compound, theory, result
*TaH(CH₃)₃Cl → *Ta(CH₃)₃Cl + *H on Al₃Ta(110) (Al-terminated), rev-vdW-DF2, d(Ta–H) at the transition state for the bond being cleaved 2.65 Å; magnitude of the imaginary frequency at the transition state in the rigid-slab approximation 374 cm-1; net Bader charge on the adsorbate in the activated complex -2.20 e; ΔE_ZPE‡ for the forward reaction -0.09 eV
elementary step TaH₂(ads) + H(ads) → TaH(ads) + H₂(ads) on the Si-terminated (101̄2) surface of TaSi₂, rev-vdW-DF2, "d(Ta–H) at the transition state for the bond being cleaved 2.34 Å; H···H distance in the TS, forming bond 1.08 Å; magnitude of the imaginary frequency at the transition state in the rigid-slab approximation 779 cm-1; net Bader charge on the adsorbate in the activated complex 0.19 e; ΔE_ZPE‡ for the forward reaction -0.11 eV"